DFT results

* pristine TiN(100) surface, reaction HfCl4 → HfCl3* + Cl* (dissociative adsorption), lateral cell area of 1.16 nm²: r²SCAN+rVV10 (remark: its electronic state is in doubt) net Bader charge of the reacting Ti atom at the saddle point 1.76 e, net Bader charge of the reacting N atom at the saddle point -1.92 e, net Bader charge of the reacting Hf atom at the saddle point 2.11 e, net Bader charge of the reacting Cl atom at the saddle point -0.73 e
* bare rutile-phase TiO2(110) slab, etch step SOCl2(g) → Cl (on 1 Ti) + SOCl (on 1 O and 1 Ti) (SOCl2 breaking its S-Cl bond), A = 1.15 nm² per surface cell: r²SCAN+rVV10 (remark: sensitive to the slab's thickness) Bader charge of the reacting Ti at the TS 2.34 e, Bader charge of the reacting O at the TS -1.05 e, Bader charge of the reacting S at the TS 1.82 e, Bader charge of the reacting Cl at the TS -0.46 e